Simulation summary

## Na2MgSn (space group P63/mmc)
r2SCAN meta-GGA results
theoretical density: 2.85 g/cm^3
energy relative to competing phases: -39 meV per atom
cohesion energy: 2.07 eV/atom